Computed values

crystal; space group; method; result
NaLi2IrCl8; P-1; r2SCAN+rVV10; magnitude of m_s(Ir) with SOC 0.46 Bohr magnetons
Ag₂CdSnSeS₃; Cm; r2SCAN+rVV10; "root mean square displacement (RMSD) of S along the crystallographic a axis at 298 K 0.161 Å; b-axis RMS displacement of S at 298 K 0.146 Å; rms displacement of S along c at 298 K 0.144 Å"